Within DFT-HSE06, Tl3PaPo4 (Cmmm, orthorhombic) is found to have a theoretical E_gap of 0.55 eV. AlGa3Ca2 (Fmmm, orthorhombic) was studied in DFT-r2SCAN, where its average Bader volume of Ca equals 15.2 Å3, its average Bader volume of Ga equals 30.2 Å3 and its average Bader volume of Al equals 18.2 Å3.